## Sc4Ni3Ru (space group P4/mmm, #123), (104) surface plane
DFT (r2SCAN) results
remark: on (104), S nearest to Ru and Sc, H to Ru, at a higher saddle than the lowest, with the bond at 1.39 Å
transition-state energy for splitting H2S in r2SCAN: -1.011 eV

## fct iron platinum, (101) surface plane
DFT (r2SCAN) results
remark: on (101), next to Fe, at a higher saddle than the lowest, with the bond at 1.64 Å
transition-state energy for splitting H2S in r2SCAN: -0.418 eV